Crystal & Space group & System & Theory & Remark & Formation energy [eV] \\
\hline
Ta9VGe6 & Amm2 & neutral Ta vacancy (next to 6 Ge, 7 Ta and 1 V), 32-atom cell, from the pure elements & GGA-PBEsol & - & 0.95 \\
In2GaPSb2 & I-4m2 & neutral Ga vacancy, 30-atom cell, from the pure elements & optB88-vdW & doubtful: it includes the strain energy of another functional's geometry & 1.81 \\
monoclinic Sn₃GaPt₂Ca₂ & Cm, No. 8 & neutral Ga antisite on the Pt site (next to 3 Ca, 2 Ga and 4 Sn), 32-atom supercell, referenced to the pure elements & HSE & doubtful: it includes the strain energy of another functional's geometry & 2.03 \\
cubic PtNb₆Ge & Pm3̄, No. 200 & neutral Nb antisite on the Ge site, 32-atom supercell, referenced to the pure elements & r²SCAN & - & 0.47 \\
trigonal Ti₂TaC₂Si & P3̄m1, No. 164 & neutral C interstitial, 48-atom supercell, referenced to the pure elements & PET-OMat-S (machine-learned potential) & - & 0.76 \\
orthorhombic InSc₄S₂ & Cmcm, No. 63 & neutral vacant Sc site (10-fold site), 28-atom supercell, referenced to the pure elements & AM05 & doubtful: it includes the strain energy of another functional's geometry & 2.34 \\
rhombohedral V₂CS & R3̄m, No. 166 & neutral vacant vanadium site, 28-atom supercell, referenced to the pure elements & r²SCAN & - & 2.12 \\
triclinic W₂Ta₂S₇Te & P1, No. 1 & neutral vacant W site (5-fold site), 24-atom supercell, referenced to the pure elements & BEEF-vdW & doubtful: it includes the strain energy of another functional's geometry & 3.22 \\
tetragonal AuCuCs₂I₆ & I4/mmm, No. 139 & neutral vacant I site (6-fold site), 30-atom supercell, referenced to the pure elements & r²SCAN & - & 0.90 \\
triclinic Ga₅InP₃Sb₃ & P1, No. 1 & neutral Sb antisite on the Ga site (site 5 of 5), 24-atom supercell, referenced to the pure elements & MACE-MPA-0 (machine-learned potential) & - & 1.26 \\
cubic SnCuCoSc & F4̄3m, No. 216 & neutral vacant Co site, 32-atom supercell, referenced to the pure elements & TPSS & doubtful: it includes the strain energy of another functional's geometry & 0.05 \\
Ge2SSe & P3m1 & neutral Se vacancy (site 3 of 3), 48-atom cell, from the pure elements & LDA & doubtful: it includes the strain energy of another functional's geometry & 2.53 \\